Ti5Si3 in P63/mcm, Mn5Si3-type structure, in tension along [2-1-10], other stresses relaxed by RPBE => true tensile stress (at 22.5% tensile strain) 24.2 GPa